orthorhombic IrGa2O6 (space group Pnnm)
functional: MACE-MPA-0 (machine-learned potential)
bulk elastic modulus: 97 GPa

tetragonal K3RhO4 (space group I4/mmm)
functional: AM05
net spin moment: 0.2 μB per atom

monoclinic CCl3F3Si (space group C2/m)
functional: DSH
calculated direct band gap: 10.94 eV

trigonal Ge8SiC7 (space group P3m1)
functional: r2SCAN+rVV10
calculated band-gap energy: 0.0 eV

tetragonal CaIn2Sb (space group P4/mmm)
functional: DFT-PBEsol
remark: without LO-TO splitting
ω_max(Γ): 184 cm^-1

hexagonal Hf2Zr2Al3 (space group P6/mmm), +2% biaxial strain in the (0001) plane
functional: N12
atomic volume: 20 Å³ per atom

tetragonal Sr3AlO4F (space group I4/mcm)
functional: DFT-r2SCAN
formation energy: -3.4 eV/atom

MnBSbO (space group Pmc21), on the lattice of MnBAsO
functional: DFT-r2SCAN
net spin moment: 0.0 μB per atom